DFT results

When a two-dimensional crystal of SnO (tin monoxide) (isotropic in-plane strain of +3%) is calculated with GGA-PBE, the ionization potential is 5.2 eV. When a two-dimensional crystal of NbSeSI<sub>2</sub> is calculated with GGA-PBE, the ionization potential is 5.1 eV. We ran GGA-PBE on a two-dimensional crystal of MnI<sub>2</sub> (manganese(II) iodide) (constrained to the MgI<sub>2</sub> lattice) and found that its ionization potential is 5.5 eV. We ran GGA-PBEsol on a sheet of LiGaSSe (remark: doubtful) and found that its ionization potential is 5.7 eV. We ran rSCAN on a two-dimensional crystal of BiIn<sub>3</sub>Se<sub>3</sub>Te<sub>3</sub> (remark: doubtful) and found that its ionization potential is 5.8 eV. We ran GGA-PBEsol on a two-dimensional crystal of PbBi<sub>2</sub>Te<sub>4</sub> and found that its ionization potential is 5.4 eV. We ran TPSS on a two-dimensional crystal of WSSe (remark: doubtful) and found that its ionization potential is 5.1 eV. We ran PBE+D3(BJ) on a two-dimensional crystal of BiSb<sub>3</sub>Se<sub>2</sub>Te<sub>4</sub> and found that its ionization potential is 5.1 eV. When a sheet of HfSSe is calculated with r²SCAN, the ionization potential is 6.1 eV. We ran HSE06@PBE on a two-dimensional crystal of GeBi<sub>2</sub>Te<sub>4</sub> (isotropic in-plane strain of +2%) and found that its ionization potential is 5.5 eV. When a two-dimensional crystal of InTe (indium monotelluride) is calculated with PBE+SOC, the ionization potential is 5.3 eV. When a sheet of InSe is calculated with GGA-PBEsol, the ionization potential is 6.0 eV.